We ran r2SCAN+rVV10 on triclinic BaSr<sub>2</sub>CaSnSeS<sub>4</sub> in #1 and found that its formation energy per atom is -2.03 eV per atom.
When trigonal Au<sub>3</sub>AsS<sub>3</sub>(0001) surface in #164 is calculated with r2SCAN+rVV10, the surface energy is 0.15 J m⁻².
When monoclinic Sr<sub>3</sub>CaAl<sub>2</sub>Ir<sub>2</sub>SbAsO<sub>6</sub> in #7 is calculated with r2SCAN meta-GGA, the magnetic moment per atom is 0.00 Bohr magnetons per atom.
We ran HSE06 hybrid DFT on orthorhombic CaNiCo<sub>2</sub>O<sub>6</sub> in #63 and found that its calculated energy gap is 2.85 eV.
We ran r2SCAN meta-GGA on monoclinic Ba<sub>7</sub>PbBe<sub>4</sub>Ti<sub>7</sub>O<sub>26</sub> in #8 and found that its elastic shear modulus is 58 GPa and its Young's modulus is 151 GPa.
When tetragonal Cs<sub>4</sub>TeI<sub>2</sub> in #139 is calculated with r2SCAN+rVV10, the incompressibility is 12 GPa.
When hexagonal Sc<sub>3</sub>AlB<sub>5</sub> in #189 is calculated with r2SCAN+rVV10, the ρ is 3.49 g/cc, the atomization energy per atom is 5.98 eV per atom and the total DOS at the Fermi energy is 0.293 per eV per atom.
When rhombohedral ZnSc<sub>8</sub>Ti<sub>9</sub>N<sub>18</sub> in #160 is calculated with r2SCAN meta-GGA, the calculated energy gap is 0.00 eV.